Cu$_2$ZnHfS$_4$ (copper zinc hafnium sulfide) in No. 121 was studied in DFT-r2SCAN, where its Cu–S nearest-neighbor distance equals 2.31 angstrom, its Zn–S nearest-neighbor distance equals 2.34 angstrom and its Hf–S nearest-neighbor distance equals 2.41 angstrom.
Within DFT-r2SCAN, Ca5Pt2 in C2/c is found to have an elastic constant C$_{11}$ of 55.3 GPa, an elastic constant C$_{12}$ of 24.1 GPa, an elastic constant C$_{13}$ of 29.3 GPa, an elastic constant C$_{22}$ of 54.6 GPa, an elastic constant C$_{23}$ of 33.2 GPa and an elastic constant C$_{33}$ of 68.3 GPa.